First-principles data

| formula | symmetry | method | result |
|---|---|---|---|
| Sr$_2$CuZn$_3$Ge$_4$ | No. 115 | DFT-r2SCAN | density of states at the Fermi energy 0.27 per eV per atom |
| KU(BO$_3$)$_2$ | No. 148 | r²SCAN+U | potassium 3p occupation number per atom 6.0; centroid of the occupied K 3p PDOS (E$_{VBM}$ = 0) -11.73 eV; uranium 6d occupation number per atom 1.6; centroid of the occupied U 6d PDOS (E$_{VBM}$ = 0) -4.25 eV; uranium 5f occupation number per atom 2.5; centroid of the occupied U 5f PDOS (E$_{VBM}$ = 0) -1.50 eV |